Simulation summary

We ran r²SCAN+rVV10 on an F atom (in F5Ta; bonded to Ta; F-Ta 1.83 Å) of reacted TaF5 (turned into ClF5Ta (with Cl from the slab, on Si)) on Si(100)-(2×1) with the dangling bond of every dimer atom saturated by one Cl (surface coverage 0.85 nm⁻²) (remark: other products may be lower) and found that its vertical distance above the highest heavy atom of the adsorbate-free surface is 3.5 Å.
When an F atom (bonded to W, and to Hf of the surface; F-W 1.96 Å, F-surface Hf 2.36 Å) of intact adsorbed WF6 on bare monoclinic HfO2(001) (coverage 0.95 per nm²) is calculated with r²SCAN+rVV10 (remark: the surface is metastable, as it has a lower form; at best metastable, as a reacted form is lower; a bond of the surface opens), the vertical distance above the highest heavy atom of the adsorbate-free surface is 0.9 Å.